1. YTaS4 (space group P2/m): rVV10 K0 38 GPa
2. Sb1 Sc2 Se1 (space group Pmmn): DFT-PBEsol K0 78 GPa
3. Cd1 Ga2 Hf1 (space group P4/mmm): DFT-r2SCAN K0 107 GPa
4. GaVO4 (gallium orthovanadate) (space group I41/a): DFT-PBEsol K0 48 GPa
5. ordered Cd0.5Zn0.5Se0.75Te0.25 (space group P3m1): DFT-r2SCAN K0 52 GPa
6. VNi5 (space group F-43m): SevenNet-l3i5 (machine-learned potential) K0 176 GPa
7. Fe2 La1 Si1 (space group P63/mmc): DFT-r2SCAN K0 63 GPa
8. Ag1 Cu4 Pt2 (space group R3m): EAM (force field) K0 141 GPa
9. ZrRhPdAg (space group Pmmm), on the lattice of ZrRhPdCu: PET-OMat-S (machine-learned potential) K0 233 GPa
10. MgGeAs2 (magnesium germanium diarsenide) (space group I-42d), at 0.5 GPa: DFT-r2SCAN K0 62 GPa
11. Al5 Nb1 Pt2 (space group I4/mmm): DFT-PBEsol K0 145 GPa
12. B1 C3 Hf4 (space group Pm-3m): DFT-r2SCAN K0 231 GPa